First-principles data

Within r2SCAN+SOC, TaTiSi2 (Amm2) is found to have a density of states within about 0.2 eV of the Fermi energy of 0.525 states/eV per atom and an average Fermi velocity of 4.059 10⁵ m/s.

Within r2SCAN+SOC, Ta2AlC MAX phase (P63/mmc) (+2.4% biaxial strain in the (10-10) plane) is found to have a density of states within about 0.2 eV of the Fermi energy of 0.329 states/eV per atom, an energy relative to the unstrained structure of 19.08 meV atom⁻¹ and an average in-plane normal stress (+ tensile, − compressive) of 8.822 GPa.